Calculated properties

| Formula | Space group | Case | Theory | Remark | Specific surface energy [J m⁻²] |
|---|---|---|---|---|---|
| tetragonal Ca3Mg2Al(110) | P4/mmm | 10.8 Å film | PET-MAD-S 1.6 (machine-learned potential) | - | 0.67 |
| monoclinic Pd7Au5(100) | C2/m | 19.2 Å film | DFT-r2SCAN | - | 1.36 |
| hexagonal Au5Al(10-10) | P-62m | 4.3 Å film | DFT-HSE06 | doubtful: it includes the strain energy of another functional's geometry | 0.96 |
| tetragonal RhNiP(100) | P4/nmm | 6.9 Å film | BEEF-vdW | - | 1.70 |
| tetragonal Sr5Mg4Zn(101) | P4/mmm | 8.0 Å film | DFT-r2SCAN | doubtful: it includes the strain energy of another functional's geometry | 0.55 |
| tetragonal TaPtZn2(110) | P4mm | 6.0 Å film | DFT-PBEsol | - | 1.94 |
| tetragonal Ti2IrGe2(100) | P4/mnc | 6.4 Å film | DFT-r2SCAN | - | 1.54 |
| tetragonal IrNi(001) | I41/amd | 11.2 Å film | DFT-PBEsol | - | 3.28 |
| Cd2OSe | I-42d | (110) surface, 3.9 Å film | DFT-PBEsol | - | 0.37 |
| WCo2Pt | I-4m2 | (100) surface, 7.3 Å film | SevenNet-l3i5 (machine-learned potential) | - | 2.53 |
| hexagonal Mn3N(11-20) | P-6m2 | 3.8 Å film | DFT-PBEsol | doubtful | 3.44 |
| monoclinic BaPdO3(100) | C2/m | 4.9 Å film | MACE-MPA-0+D3(BJ) (machine-learned potential) | - | 0.69 |
| tetragonal Ga2BAs3(100) | I-4m2 | 5.6 Å film | MACE-MPA-0 (machine-learned potential) | - | 0.51 |
| tetragonal Ti3Co5Al2(110) | P4/mmm | 8.2 Å film | r2SCAN+rVV10 | doubtful: it includes the strain energy of another functional's geometry | 2.53 |
| rhombohedral FeCo2Ni4(11-20) | R3m | 4.9 Å film | DFT-r2SCAN | - | 2.47 |
| orthorhombic NbCoGe(001) | Pnma | 14.2 Å film | r2SCAN+rVV10+SOC | - | 3.22 |